Computed values

- InGaZnO₄ in a low-density amorphous state at 5.24 g/cm³, Zn atom (bonded to 5 O; 3.95 Å from the defect) at an O vacancy holding two H (charge 0; as two H on metals; the missing O was bonded to 2 In and 2 Zn; nearest metals In at 1.9 Å, In at 2.2 Å, Zn at 2.3 Å, Zn at 2.3 Å and Ga at 3.4 Å): HSE06 on r²SCAN geometries (remark: such values missed their lab check; a learned potential made the glass) ⁶⁷Zn quadrupole coupling constant (C_Q) 13.5 MHz